DFT (PBEsol) predicts that CuNiZn2Ge (P2/c) (periodic 2/2 multilayer) has a cell volume per atom of 13.8 Å³ per atom.

DFT (r2SCAN) predicts that NaAgCdSeS (P3m1) (periodic 2/2 multilayer) has a cell volume per atom of 22.9 Å³ per atom.

PET-OMat-S (machine-learned potential) gives Y2Cr2In (Cmmm) (remark: doubtful: it relaxed to a cell whose proportions differ from the given one's by over 8%) a cell volume per atom of 23.0 Å³ per atom.

DFT (r2SCAN) predicts that NbPd2Al (P6_3/mmc) has a cell volume per atom of 16.1 Å³ per atom.

MACE-MPA-0 (machine-learned potential) predicts that La2FeIrPd2Sb4 (P2_1/m) (periodic 2/2 multilayer) has a cell volume per atom of 22.1 Å³ per atom.

optPBE-vdW gives Ti4Fe2IrRh (P4/mmm) (periodic 1/1 multilayer) a cell volume per atom of 14.2 Å³ per atom.

DFT (PBEsol) gives CoPdPt6Si2Ge2 (Pm) (periodic 1/1 multilayer) a cell volume per atom of 14.4 Å³ per atom.

PET-OMat-S (machine-learned potential) predicts that NbWC2 (Pmm2) (3 + 3 superlattice) has a cell volume per atom of 11.1 Å³ per atom.